First-principles data

We ran r2SCAN on HSE06 geometries on the (Mg_{Al} + Mg_{Al}) complex in sapphire (Al2O3) (charge 0, spin 1, about Ci symmetry, nucleus: Al with 6 O at 1.83 to 2.01 Å, 1.84 Å from the atom with the most spin, mean of 2 alike) and found that its ²⁷Al C_Q is 3.11 MHz and its net spin within the atom's Voronoi cell is -0.007 electrons.
We ran r2SCAN on HSE06 geometries on the point defect Re_{Al} in AlN (charge +3, spin 1/2, about Cs symmetry, nucleus: Al with 4 N at 1.84 to 1.98 Å, 3.22 Å from the atom with the most spin, mean of 2 alike) and found that its ²⁷Al C_Q is 11.0 MHz and its net spin within the atom's Voronoi cell is 0.011 electrons.